optPBE-vdW gives AgAuGa2Se4 (Aem2) (remark: doubtful: it includes the strain energy of another functional's geometry) an enthalpy of formation of -0.32 eV atom⁻¹.

RPA@r2SCAN gives CuYS2 (P-4m2) an enthalpy of formation of -1.46 eV atom⁻¹.

DFT (r2SCAN) gives InGa$_{2}$Al$_{3}$P$_{6}$ (R3) an enthalpy of formation of -0.59 eV atom⁻¹.

DFT (PBEsol) gives Ba$_{5}$Ga$_{5}$Ge (P$\bar{6}$m2) an enthalpy of formation of -0.49 eV atom⁻¹.

PET-OMAD-S (machine-learned potential) predicts that Nb$_{4}$HgC$_{2}$As (P$\bar{6}$m2) has an enthalpy of formation of -0.59 eV atom⁻¹.

LAK predicts that ZrCo$_{4}$Al$_{5}$ (P4/mmm) (remark: doubtful: it includes the strain energy of another functional's geometry) has an enthalpy of formation of -0.40 eV atom⁻¹.

TM gives RbMgLiTe$_{2}$ (I$\bar{4}$m2) an enthalpy of formation of -1.07 eV atom⁻¹.

MS2 gives Pb$_{2}$BiTaO$_{6}$ (Pmm2) (remark: doubtful: it includes the strain energy of another functional's geometry) an enthalpy of formation of -1.62 eV atom⁻¹.

DFT (PBEsol) predicts that ScAl$_{2}$Ga$_{2}$N$_{5}$ (C2) (remark: doubtful: it relaxed to a cell whose proportions differ from the given one's by over 8%) has an enthalpy of formation of -1.14 eV atom⁻¹.

MACE-MPA-0 (machine-learned potential) predicts that Mg$_{3}$CdPbSeTe$_{4}$ (Cm) has an enthalpy of formation of -0.72 eV atom⁻¹.

mBEEF predicts that TiCoCu (Cmcm) (remark: doubtful: it includes the strain energy of another functional's geometry) has an enthalpy of formation of -0.26 eV atom⁻¹.

PET-OMat-S (machine-learned potential) gives La$_{2}$RhPdB$_{2}$N$_{2}$ (P$\bar{4}$m2) an enthalpy of formation of -1.10 eV atom⁻¹.

DFT (PBEsol) predicts that Mn$_{2}$CoMg (F$\bar{4}$3m) (remark: doubtful) has an enthalpy of formation of 0.23 eV atom⁻¹.

DFT (PBEsol) gives Ta$_{2}$W$_{3}$TiC$_{6}$ (P4mm) an enthalpy of formation of -0.32 eV atom⁻¹.

DFT (PBEsol) predicts that CoNi$_{4}$Au$_{3}$ (Cmmm) has an enthalpy of formation of 0.12 eV atom⁻¹.

DFT (r2SCAN) gives Rb2TiCl5 (P4/mmm) an enthalpy of formation of -2.11 eV atom⁻¹.

hybrid DFT (HSE06) predicts that Au$_{2}$CuIn (P4/mmm) (remark: doubtful: it includes the strain energy of another functional's geometry) has an enthalpy of formation of -0.14 eV atom⁻¹.

DFT (PBEsol) gives BeCu2TiSe4 (I-42m) an enthalpy of formation of -0.57 eV atom⁻¹.

DFT (r2SCAN) predicts that Sc2TlSe (R3m) has an enthalpy of formation of -1.04 eV atom⁻¹.

DFT (r2SCAN) gives WNi2 (C2/m) an enthalpy of formation of 0.06 eV atom⁻¹.

DFT (r2SCAN) predicts that Ba$_{5}$SrLa$_{2}$In$_{8}$ (I4/mmm) has an enthalpy of formation of -0.56 eV atom⁻¹.

PET-OMat-S (machine-learned potential) gives Sc2HfNiCu2Al3 (Amm2) an enthalpy of formation of -0.51 eV atom⁻¹.

DFT-LDA gives VAu (Pm$\bar{3}$m) an enthalpy of formation of 0.20 eV atom⁻¹.

DFT-LDA gives InTlF$_{6}$ (P3) (remark: doubtful: it includes the strain energy of another functional's geometry) an enthalpy of formation of -2.32 eV atom⁻¹.